First-principles data

- a free-standing (001) film of 6 cation layers cut from polar orthorhombic (Pca21) HfO2, polar axis c, at -1.5% biaxial strain, bare, faces named by its polarization as cut: r2SCAN+rVV10 (remark: not checked against measurements; the film left that phase as it relaxed, and what it became depends on the search) excess normal force per unit width per face along the 4.94 Å cell edge (positive in tension) 1.49 N/m, excess stress per surface transverse to the 4.94 Å cell edge (positive values tensile) 8.37 N/m, absolute in-plane excess shear stress per surface parallel to the 4.94 Å cell edge 5.68 N/m